Simulation summary

According to DFT-r2SCAN, the (001) surface of Ru (Fm-3m) (16.9 Å film) (remark: doubtful: it includes the strain energy of another functional's geometry) has a surface energy σ of 3.15 J m⁻².

According to PET-OMAD-S+D3(BJ) (machine-learned potential), a (110) slab of roquesite (CuInS2) (thickness t = 9.7 Å) has a surface energy σ of 0.76 J m⁻².

At the DFT-PBEsol level, the (010) Ni2Si surface (Pnma, No. 62) (thickness t = 7.4 Å) shows a surface energy σ of 2.27 J m⁻².

According to DFT-PBE, the (11-20) surface of GaAl4As4Sb (R3m) (6.2 Å film) has a surface energy σ of 0.64 J m⁻².

According to PBE+D3(BJ), the (110) surface of rock-salt LiCl (Fm-3m) (10.7 Å film) has a surface energy σ of 0.53 J m⁻².

According to DFT-PBEsol, the (100) surface of Si3C2Ge (Imm2) (4.8 Å film) has a surface energy σ of 1.84 J m⁻².

At the MACE-MPA-0 (machine-learned potential) level, the (001) Zr surface (Fm-3m, No. 225) (thickness t = 8.9 Å) shows a surface energy σ of 1.35 J m⁻². Experiment gives Zr (α (hcp), P63/mmc) a mean surface energy of 1.9 J/m².

According to DFT-PBEsol, the (10-11) rh-In2O3 surface (thickness t = 4.6 Å) (remark: doubtful: it includes the strain energy of another functional's geometry) has a surface energy σ of 1.18 J m⁻².

According to rigid-ion Morse (force field), the (11-20) 2H-CuScO2 surface (P6_3/mmc, No. 194) (thickness t = 8.0 Å) has a surface energy σ of 1.18 J m⁻².

At the DFT (LDA) level, the (11-20) SrAgAs surface (P6_3/mmc, No. 194) (thickness t = 8.9 Å) shows a surface energy σ of 1.03 J m⁻².

At the DFT-PBE level, the (001) rock-salt MgS surface (Fm-3m, No. 225) (thickness t = 12.9 Å) (remark: doubtful: it includes the strain energy of another functional's geometry) shows a surface energy σ of 0.38 J m⁻².

According to PBEsol+D3(BJ), the (010) CaZn3O4 surface (Amm2, No. 38) (thickness t = 3.9 Å) (remark: doubtful: it includes the strain energy of another functional's geometry) has a surface energy σ of 2.76 J m⁻².

According to DFT (LDA), the (110) PbGe surface (F-43m, No. 216) (thickness t = 11.4 Å) has a surface energy σ of 0.79 J m⁻².

According to DFT-PBEsol, the (010) CaC2-II surface (C2/c, No. 15) (thickness t = 8.2 Å) has a surface energy σ of 0.92 J m⁻².

According to PET-MAD-S 1.6 (machine-learned potential), the (111) VIr3 surface (Pm-3m, No. 221) (thickness t = 6.6 Å) has a surface energy σ of 2.87 J m⁻².

According to PET-MAD-S 1.6 (machine-learned potential), the (100) W2Ga5 surface (P4/mbm, No. 127) (thickness t = 13.6 Å) has a surface energy σ of 1.68 J m⁻².

At the SevenNet-0 (machine-learned potential) level, the (100) B31 NiSi surface (thickness t = 5.1 Å) shows a surface energy σ of 1.67 J m⁻².

At the DFT (LDA) level, the (110) beta-PdCu surface (thickness t = 10.5 Å) (remark: doubtful: it includes the strain energy of another functional's geometry) shows a surface energy σ of 1.93 J m⁻².

According to DFT-r2SCAN, the (001) Ta3Ge5Si surface (C2, No. 5) (thickness t = 6.8 Å) (remark: doubtful: it includes the strain energy of another functional's geometry) has a surface energy σ of 1.88 J m⁻².

At the DFT-PBEsol level, the (11-20) InGaMgO4 surface (R3m, No. 160) (thickness t = 5.0 Å) shows a surface energy σ of 1.27 J m⁻².

According to DFT-PBE, the (11-20) HgZnS2 surface (P3m1, No. 156) (thickness t = 7.9 Å) has a surface energy σ of 0.17 J m⁻².

According to DFT (LDA), the (111) beta-Co surface (thickness t = 8.0 Å) (remark: doubtful: it includes the strain energy of another functional's geometry) has a surface energy σ of 2.63 J m⁻². In the lab, Co (Fm-3m) shows a mean surface energy of 1.95 J/m² (solid at melting point).

According to PW91, the (001) Nb5Te4 surface (I4/m, No. 87) (thickness t = 7.3 Å) (remark: doubtful: it includes the strain energy of another functional's geometry) has a surface energy σ of 0.97 J m⁻².

According to PET-OMat-S (machine-learned potential), the (100) Ti3Cr2N5 surface (C2/m, No. 12) (thickness t = 8.4 Å) has a surface energy σ of 2.02 J m⁻².